DFT results

When Ca2Cu2Si (C2/c) is calculated with r2SCAN, the incompressibility is 61 GPa.

When molybdenum tetrafluoride (C2/c) is calculated with r2SCAN+U+rVV10, the incompressibility is 27 GPa.

We ran r2SCAN on NaCa2CuS3 (R3m) and found that its incompressibility is 47 GPa.

When Nb7S9 (R3) is calculated with r2SCAN+rVV10, the incompressibility is 124 GPa.

When Ni2PtO4 (Pbam) is calculated with r2SCAN+U, the incompressibility is 181 GPa.

We ran r2SCAN on K3OsTa2O6(BO3)2 (Ima2) and found that its incompressibility is 162 GPa.

We ran r2SCAN on Mg2Fe6Ni6As7 (P-6) and found that its incompressibility is 117 GPa.

When mixed-valence perovskite CsAuBr3 is calculated with r2SCAN+rVV10, the incompressibility is 19 GPa.

We ran r2SCAN on Nb2V5MnSiB4 (P4/mcc) and found that its incompressibility is 242 GPa.

When Tc2ZnSi3 (P4/nmm) is calculated with r2SCAN, the incompressibility is 195 GPa.

We ran r2SCAN on Li2O (P-62m) and found that its incompressibility is 90 GPa. Experimentally, Li2O (anti-fluorite, Fm-3m) has a bulk modulus of 90 GPa.

We ran r2SCAN+U on Sr2Cu2Tc2O7 (P1) and found that its incompressibility is 166 GPa.